Calculated properties

We ran DFT-r2SCAN on AgAu₄Zr in F4̄3m and found that its near-Fermi-level density of states (DOS, window half-width ≈ 0.2 eV) is 0.602 states/eV per atom. When CuTiZr in P4/nmm is calculated with r²SCAN-L, the near-Fermi-level density of states (DOS, window half-width ≈ 0.2 eV) is 0.684 states/eV per atom. When AlGa₄N₂Sb₃ in R3m is calculated with DFT-HSE06, the near-Fermi-level density of states (DOS, window half-width ≈ 0.2 eV) is 0.155 states/eV per atom. When NSnYZn₂ in P4/mmm is calculated with DFT-PBEsol, the near-Fermi-level density of states (DOS, window half-width ≈ 0.2 eV) is 0.150 states/eV per atom, the direction-averaged ω_p is 3.709 eV, the Drude plasma frequency for light polarized in the basal plane is 4.064 eV, the intraband plasma frequency ω_p (E ∥ c) is 2.870 eV, the product of resistivity and electron mean free path, averaged over directions is 30.36 10⁻¹⁶ Ω m² and the basal-plane resistivity scaling figure of merit (ρ_0λ) is 25.84 10⁻¹⁶ Ω m². When CrB-type zirconium monosilicide is calculated with WC, the near-Fermi-level density of states (DOS, window half-width ≈ 0.2 eV) is 0.292 states/eV per atom and the avg. Fermi velocity v_F is 4.865 10⁵ m/s. When SSe₃SnW in P3m1 (on the lattice of TiWSSe3) is calculated with DFT-HSE06, the near-Fermi-level density of states (DOS, window half-width ≈ 0.2 eV) is 0.153 states/eV per atom. We ran r²SCAN-L on discandium carbide (Sc₂C) in I4₁/amd (on the lattice of Sc2O) and found that its near-Fermi-level density of states (DOS, window half-width ≈ 0.2 eV) is 0.608 states/eV per atom. When GeSn in P3m1 is calculated with HSE12s, the near-Fermi-level density of states (DOS, window half-width ≈ 0.2 eV) is 0.072 states/eV per atom.